{"compound": "β-Ga₂O₃", "system": "gallium vacancy diffusion, q=-3", "method": "HSE06", "remark": "In 90 sites r2SCAN's value is 1.57 eV, so it may not be converged with the cell's size; r2SCAN's value in the smaller cell, where this and the later corrections are taken, differs from the larger cell's by 0.43 eV; not checked against measurements", "single-hop diffusion barrier at the shortest hop distance of 3.04 Å [eV]": 1.13}
{"compound": "Ag₃CuO₂(112̄0) surface", "space_group": "R3̄m", "system": "outermost layer a half layer of Ag, subsurface AgCuO₂", "method": "r2SCAN", "Ag surface-atom displacement along the outward normal, referenced to the slab center [Å]": -1.03}
{"compound": "wurtzite GaN", "space_group": "P6₃mc", "system": "complex of phosphorus on the nitrogen site and calcium on the gallium site (P_{N}–Ca_{Ga})", "method": "HSE06", "remark": "Ca_Ga–P_N can rearrange into a lower defect", "association energy (EF = Ev + Eg/2, energy cost of separating the pair) [eV]": -0.50, "association energy (n-type limit, EF = Ec, energy cost of separating the pair) [eV]": -0.50, "association energy (neutral defects, energy cost of separating the pair) [eV]": 0.12}
{"compound": "Zr₃RuO(021) surface", "space_group": "Cmcm", "system": "outermost layer Ru, subsurface Zr", "method": "r2SCAN", "electron work function [eV]": 3.69}
{"compound": "L21 Cu₂MnAl", "system": "Se at infinite dilution", "method": "r2SCAN", "remark": "it replaces Cu; with a chemical potential of -0.13 eV for the replaced atom", "impurity solution energy relative to its pure element [eV]": 1.20}
{"compound": "CrFe₃Al₂(021) surface", "space_group": "Cmmm", "system": "outermost layer a half layer of Fe, subsurface Cr and, on the other side, outermost layer a half layer of Fe, subsurface Al and Fe", "method": "r2SCAN", "γ_avg [J/m^2]": 2.37, "tensile surface stress averaged over both faces and all in-plane directions [N/m]": 1.0}
{"compound": "Li₂ZnSnSe₄", "space_group": "Pc", "system": "antimony on the tin site (Sb_{Sn})", "method": "r²SCAN with HSE06 band edges", "trap level Et − Ev (+/0) [eV]": 1.32, "donor ionization energy (+/0) [eV]": 1.26, "acceptor ionization energy (0/-) [eV]": 1.86, "trap depth Ec − Et (0/-) [eV]": 0.72}
{"compound": "Fe₅Pt(110) surface", "space_group": "Cmmm", "system": "outermost layer a half layer of Fe, subsurface Fe and Fe", "method": "r2SCAN", "E_surf [J/m^2]": 2.47}